DFT results

## Ag₂Cr₂SiS₆ (space group C2/m, monoclinic)
r²SCAN results
largest spin moment within a sphere: 2.67 μB